First-principles data

Task: estimate the RPBE//rev-vdW-DF2 result for acac* → CH3C(O)CHC(CH2)O* + H* on the Mo(321) surface (acac: acetylacetonate).
Answer: forward activation barrier from the adsorbed reactant 0.53 eV